Simulation summary

Co2Si3Ta in No. 115 by optB86b-vdW → formation energy -0.45 eV per atom
ordered Ba1.5Sr0.5Au2Sn in No. 5 by r2SCAN → density 8.504 g/cm³, mean distance to the nearest neighbour 3.073 Å, lattice constant a 8.092 Å, lattice constant b 9.495 Å, lattice constant c 8.110 Å, β of the conventional cell 107.1 °
Hg2Cd2S3Se in P3m1 by r2SCAN → volume 26.6 Å³ per atom
CGeSi6 in No. 156, +1% isotropic strain within the (0001) plane by HSE06 → density of states within about 0.2 eV of the Fermi level 0.029 states/eV per atom, energy relative to the unstrained cell 2.590 meV/atom, mean in-plane stress, positive in tension 2.286 GPa
ordered Ta0.5Nb0.5W in No. 10 by SevenNet-0 (machine-learned potential) → shear modulus (Hill average) 42.94 GPa, Young's modulus (Hill average) 121.9 GPa, Poisson's ratio (Hill average) 0.419, longitudinal speed of sound in a polycrystal 4.454 km/s, transverse speed of sound in a polycrystal 1.662 km/s, elastic Debye temperature 217.8 K
Rh4W in No. 87 by PBEsol → formation energy -0.16 eV per atom
AlPt2Ga in I4/mmm by mBEEF → density of states within about 0.2 eV of the Fermi level 0.352 states/eV per atom, mean Fermi velocity 9.555 10⁵ m/s
Cs2AgRhCl6 in P-3m1, -1% biaxial strain in the (10-10) plane by mTASK → calculated smallest direct gap 1.983 eV